## hydroxylated wurtzite ZnO(0001), with 5.6 bridging OH per nm², surface Zn atom (bonded to H and 3 O; 1.4 Å below the adsorbate-free surface's top heavy atom) beside intact adsorbed trisilylamine, coverage 0.92 per nm²
PBEsol ΔSCF on r2SCAN+rVV10 geometries results
remark: its lab check passed, but had no case like this; the slab has an unscreened polarization field; the slab's own field lowers the top's lines by roughly 0.2 eV against the substrate's; at best metastable, as a reacted form is lower; a bond of the surface opens
core-level Zn 2p3/2 binding-energy shift (relative to the substrate's own line): 0.32 eV

## sphalerite-type ZnS(110) with one H2S for each top-layer Zn, one third of them dissociated into SH and H, surface Zn atom (bonded to 3 S, and to S of the adsorbate; 2.1 Å below the adsorbate-free surface's top heavy atom) beside reacted EtSH (bonded to the surface, from which H2S came loose), θ = 0.82 nm⁻²
PBEsol ΔSCF on r2SCAN+rVV10 geometries results
remark: its lab check passed, but had no case like this; the surface is metastable, as it has a lower form; other products may be lower
core-level Zn 2p3/2 binding-energy shift (relative to the substrate's own line): -0.05 eV

## non-crystalline InGaZnO4 carrying 6.9 OH per nm² of surface, surface Zn atom (bonded to 4 O; 2.6 Å below the adsorbate-free surface's top heavy atom) beside the adsorbed product of the step O-GaEt2* + H2O → O-GaEt(OH)* + C2H6 (earlier: GaEt3 binds at O-H and loses Et as C2H6), θ = 0.86 nm⁻²
HSE06 ΔSCF on r2SCAN+rVV10 geometries results
remark: its lab check passed, but had no case like this; one small patch, and a learned potential made the glass; the surface is metastable, as it has a lower form; the product may have lower forms
core-level Zn 2p3/2 binding-energy shift (relative to the substrate's own line): 0.36 eV

## 0.5 ML O(3-fold hollow)/W(110)-(2×1), Zn atom (in C2H5Zn; bonded to C, and to 3 W of the surface) of the adsorbed product of the step ZnEt2 → ZnEt* + Et*, θ = 0.88 nm⁻²
PBEsol ΔSCF on r2SCAN+rVV10 geometries results
remark: not checked against measurements; the product may have lower forms
core-level Zn 2p3/2 binding-energy shift (relative to Zn bonded to 2 C in gaseous ZnEt2, after adding the adsorbate-free surface's work function): -1.87 eV

## AlN(0001) with 3/4 ML of F (1 ML = one per top-layer Al atom), Zn atom (bonded to 2 C, and to F and 2 Al of the surface) of intact adsorbed ZnEt2, θ = 1.00 nm⁻²
PBEsol ΔSCF on r2SCAN+rVV10 geometries results
remark: not checked against measurements; the slab has an unscreened polarization field; at best metastable, as a reacted form is lower; a bond of the surface opens
core-level Zn 2p3/2 binding-energy shift (relative to Zn bonded to 2 C in gaseous ZnEt2): 0.91 eV